First-principles data

| formula | space group | system | theory | Bader charge of the Sc atom (defect charge +1) [e] |
|---|---|---|---|---|
| zincblende cadmium(II) telluride | F-43m, #216 | Sc-for-Cd substitution (ScCd) | r²SCAN+rVV10 | 1.70 |